DFT results

| Formula | Symmetry | Functional | Result |
|---|---|---|---|
| CsAuBr4 | P21/c | r2SCAN+rVV10 | volume per atom 35.1 Å³ per atom |
| jacutingaite (HgPt2Se3) | - | r2SCAN meta-GGA | real part of the dielectric constant at a wavelength of 633 nm 9.3; imaginary part of the relative permittivity at 633 nm 19 |
| MoZn7 | No. 225 | r2SCAN meta-GGA | Vzz at the Mo nucleus 0.00 ×10²¹ V/m² |
| Fr2NaInCl6 | No. 225 | r2SCAN+rVV10 | number of 5s electrons per indium atom in filled states 0.8; normalized first moment of the occupied In 5s projected density of states about the VBM -5.91 eV; number of 5p electrons per indium atom in filled states 1.4; number of 3p electrons per chlorine atom in filled states 5.6; normalized first moment of the occupied Cl 3p projected density of states about the VBM -0.98 eV |
| Cs3Sn4Cl12 | No. 229 | r2SCAN+rVV10 | real part of the dielectric constant at a wavelength of 633 nm 3.6; imaginary part of the relative permittivity at 633 nm 0.07 |
| Ag3BrF5 | No. 12 | r2SCAN meta-GGA | magnetic moment 0.00 μB per atom |
| Y2CdGe2 | No. 127 | r2SCAN meta-GGA | (ρλ)_max (worst transport axis) 40.2 ×10⁻¹⁶ Ω m² |
| AcAlRuO6 | No. 163 | r2SCAN meta-GGA | basal-plane hole effective mass 8.2 m_e; mh* along c 6.5 m_e |
| MnAu6Ge | No. 139 | r2SCAN meta-GGA | unsigned on-site spin magnetic moment (Mn, w/ SOC) 4.24 μB; net spin magnetic moment including spin–orbit interaction 4.18 μB per formula unit |
| BaHf15O31 | No. 1 | r2SCAN meta-GGA | formation enthalpy -3.70 eV atom⁻¹ |
| LaNiAu2 | No. 63 | r2SCAN meta-GGA | average volume of lanthanum atoms by Bader partitioning 20.3 Å3; average volume of nickel atoms by Bader partitioning 13.1 Å3; average volume of gold atoms by Bader partitioning 22.7 Å3 |
| ZrNi2Ir | No. 123 | r2SCAN meta-GGA | volume per atom 13.8 Å³ per atom |
| WFe6Al5 | No. 65 | r2SCAN+SOC | anisotropy constant K 0.77 MJ/m³; magnetic anisotropy ΔE 0.12 meV per magnetic atom |
| Sc2NiSi | No. 38 | r2SCAN meta-GGA | formation enthalpy -0.68 eV atom⁻¹ |
| NaCl5 | No. 8 | r2SCAN+rVV10 | hole DOS mass mdh 2.5 m_e; effective density of states in the valence band at 300 K 9.9e+19 cm^-3; energy spacing of the two uppermost valence bands 0.14 eV |
| SrAl7 | Fm-3m | r2SCAN meta-GGA | formation enthalpy 0.16 eV atom⁻¹ |